r2SCAN+rVV10 gives Hf0.5Zr0.5O2 in the polar orthorhombic Pca2_1 structure with Nb replacing 12.5% of the cations and 3.12% of the cation sites left empty for charge compensation (fully relaxed Zr14Hf13Nb4O64 supercell, one special quasi-random structure) an ECN of Nb of 5.9, an average length of bonds to Nb of 2.020 angstrom, an ECN of Hf of 6.7, an average length of bonds to Hf of 2.127 angstrom, an ECN of Zr of 6.6 and an average length of bonds to Zr of 2.139 angstrom.
r2SCAN+rVV10 predicts that Y/Nb co-substituted Hf0.5Zr0.5O2 (monoclinic, P21/c) with cation fractions of 12.5% and 12.5%, respectively (fully relaxed Hf12Zr12Y4Nb4O64 supercell, one special quasi-random structure) has an ECN of Nb of 6.4, an average length of bonds to Nb of 2.041 angstrom, an ECN of O of 3.3 and an average length of bonds to O of 2.131 angstrom.
r2SCAN+rVV10 predicts that Pbca ZrO2 doped with Nb on 12.5% of cation sites, charge-compensated by vacancies on 3.12% of cation sites (fully relaxed Zr27Nb4O64 supercell, one special quasi-random structure) has an ECN of Nb of 6.2, an average length of bonds to Nb of 2.034 angstrom, an ECN of Zr of 6.8, an average length of bonds to Zr of 2.145 angstrom, an ECN of O of 3.3 and an average length of bonds to O of 2.125 angstrom.